MgZn5O6 (P3m1), biaxially strained by -1% in the (0001) plane by DFT-PBEsol => strain normal to the (0001) plane 1.027 %